Simulation summary

compound, space group, system, theory, remark, result
the transition state of the gas-phase silylation ZnCl2 + SiH2Cl2 → Zn(SiHCl2)Cl + HCl, -, singlet path, ωB97X-D3(BJ), -, Zn···Cl separation in the bond undergoing cleavage 2.36 angstrom; MBO of the breaking Zn–Cl bond 0.59; H···Si separation in the bond undergoing cleavage 1.91 angstrom; MBO of the breaking H–Si bond 0.27; length of the developing zinc–silicon bond 2.55 angstrom; Mayer bond order between the bond-forming Zn and Si atoms 0.57
monoclinic hafnium oxide, "P21/c, no. 14", "F dopant on an O site neighboring a H interstitial defect, 3-coordinate O site, mean O–Hf bond length 2.08 Å, spin-only moments 0 μB (charge +2) and 1 μB (charge +1)", r2SCAN, "one charge is never the lowest (negative U); the pair isn't bound at some charges; from an extrapolated curve; such barriers missed their lab check, and real ones can be far lower", classical barrier for electron capture at charge state +2 (configuration-coordinate diagram) 0.08 eV; electron capture barrier from Marcus theory (initial charge state +2) 0.10 eV
an antiparallel bilayer of PtS2 sliding from AbC AcB to AbC BaC stacking, -, "at -4% biaxial strain, sites lettered from the bottom, anions in capitals", HSE06-D3(BJ) on r²SCAN+rVV10 geometries, not checked against measurements, change in the electrostatic potential step (top vacuum minus bottom vacuum) -144.9 mV; switchable 2D polarisation (half the magnitude of the change in vertical dipole per unit area) 0.641 pC/m
"the asymmetric 10.9° tilt grain boundary about [0001], (1 -2 1 0)/(1 -3 2 0) in hcp Ru", -, -, r²SCAN + Landauer transport, this method missed its lab check; a lower structure may exist; a form of nearly equal energy has another resistance, resistance-area product 0.352 fΩ m²; mean electron reflectivity seen from the (1 -2 1 0) grain 33.2 %; mean electron reflectivity seen from the (1 -3 2 0) grain 34.8 %; G/A (Landauer) 0.9648 ×10¹⁵ S/m²
bare Mo(110), -, "reaction [C5H7O2]* + Hf(NMe2)4 → NMe2* + [C5H7O2]Hf(NMe2)3* (Hf(NMe2)4 = tetrakis(dimethylamido)hafnium) at a full inhibitor layer of acetylacetone (enol) (bound by Hacac → C5H7O2* + ½ H2; 3.3 per nm²), less one molecule per cell,, 1.54 nm² cell, gas at 10 Pa", transition-state theory on rev-vdW-DF2//r²SCAN+rVV10, not checked against measurements; the reference layer relaxed to a lower form; with estimated vibrations, "log k (base 10, k in s⁻¹) for the surface reaction from the adsorbed state at 250 °C -1.0"
"aqueous SiF3-OSi(OH)3 + OH⁻ reaction (Si–O cleavage, SiO2 cluster model)", -, "3 extra explicit H2O, [etchant] = 1 M, associative pathway", r²SCAN-D4/SMD//B3LYP-D4, this method missed its lab check; the vibrations don't confirm a saddle, "G_rel of the Si–O bond-forming, H-transfer transition state TS1 (25 °C, zero at separated reactants) -21.7 kJ/mol"
reaction Co(CH3CH(CH2)CH3)(tmeda)Cl* → Co(tmeda)Cl* + CH3CH(CH2)CH3* on Al/Co-terminated CoAl(110), -, tmeda: tetramethylethylenediamine, optB88-vdW//rev-vdW-DF2, "the same calculation in rev-vdW-DF2 missed its lab check; a bond is so stretched that an adsorbate may be little more than its pieces; the barrier may be far too high, as the path may not begin at the reactant's lowest pose", activation energy from the adsorbed reactant 0.71 eV
"bond-breaking step C2H4* → CH2CH* + H* on carbon-precovered iridium (111), 3.9 C nm⁻²", -, A = 1.03 nm², RPBE//rev-vdW-DF2, the search may have missed a lower arrangement of the layer, "activation energy from the adsorbed reactant 0.56 eV; change in transition-state energy from the clean surface, with both energies relative to the gas 0.48 eV"
solution-phase equilibrium SO4²⁻ + [Hg(H2O)6]²⁺ ⇌ [Hg(SO4)(H2O)5]⁰ + H2O (solvent: water), -, "ligand, in any protonation state: sulfate", DLPNO-CCSD(T)/CBS//B3LYP-D4 plus ωB97M-V/SMD solvation with no outer waters, the same calculation in ωB97M-V/SMD missed its lab check; the method's mean absolute error on like measurements is 9.5 log units, base-10 logarithm of the binding constant K at 25 °C 12.2
low quartz (silica), -, "Mg dopant on a Si site neighboring a Mg dopant on a Si site, charge -2, atom: O with 1 O at 1.50 Å and 2 Mg at 1.99 to 2.03 Å, 1.7 Å from the defect", PBEsol ΔSCF on r²SCAN geometries, "such values missed their lab check; less sure, as charge may have moved towards the hole", O 1s core-level shift relative to the perfect crystal -1.82 eV
"NH3(ads) layer on MoSi2(110) (tetragonal phase, Mo/Si-term.)", -, A = 1.25 nm², rev-vdW-DF2, not checked against measurements, integral adsorption energy per adsorbate at 0.8 nm⁻² (negative if bound) -1.20 eV; integral adsorption energy per adsorbate at 3.2 nm⁻² (negative if bound) -1.05 eV
sapphire (alumina), -, "N dopant on an O site, charge +2, C1 symmetry, atom: the defect's N, with 1 O and 3 Al as neighbours", r2SCAN, -, Einstein wavenumber ν̃_E in the stiffest direction with the remaining atoms held fixed 701 cm^-1; Einstein wavenumber along the intermediate principal axis (all other atoms fixed) 582 cm^-1; Einstein wavenumber along the softest principal axis (all other atoms fixed) 429 cm^-1
F⁻-mediated splitting of GeF3-OGe(OH)3 (GeO2 model cluster) at its Ge–O bond under aqueous conditions, -, "3 extra explicit H2O, [etchant] = 1 M, associative pathway", PBE0-D3(BJ)/SMD//B3LYP-D4, this method missed its lab check; the change with temperature is unreliable, "log₁₀(k_TST/s⁻¹) per bond (80 °C, [etchant] = 1 M) 7.9"
zinc-blende InAs, F-43m, "Zr on In's site, charge +1, no free-carrier scattering, 1e20 defects/cm³", r²SCAN + T-matrix and Boltzmann transport, this method missed its lab check on dopants that give free carriers; the defect's scattering is probably a little low; the host's gap nearly or wholly closes in this functional, average inverse phonon lifetime due to defects at 0.5 THz 0.15 ns⁻¹; average inverse phonon lifetime due to defects at 1 THz 4.9 ns⁻¹; average inverse phonon lifetime due to defects at 1.5 THz 33 ns⁻¹; average inverse phonon lifetime due to defects at 2 THz 46 ns⁻¹
gas-phase reaction ZnCl(OEt) → ZnCl + OEt, -, -, ωB97M-V//PBE0-D3(BJ), "not checked against measurements; unsure, as CCSD(T) disagrees", "bond dissociation energy at 298 K (as an enthalpy) 338.0 kJ/mol; ΔG (298 K, 1 bar) 290 kJ/mol; ΔG (500 K, 1 bar) 256 kJ/mol; ΔG (700 K, 1 bar) 221 kJ/mol"
clean β-Ga2O3(010) slab, -, "O atom (in C5HF6O2; bonded to C; accepting an H bond from O) of reacted hexafluoroacetylacetone (enol) (split into C5HF6O2 (on Ga and O) and H (on O)), surface concentration Γ = 0.73 nm⁻²", HSE06 ΔSCF on r²SCAN+rVV10 geometries, "not checked against measurements; the surface is metastable, as it has a lower form; other products may be lower", core-level O 1s binding-energy shift (relative to O bonded to C in gaseous Hhfac) -1.28 eV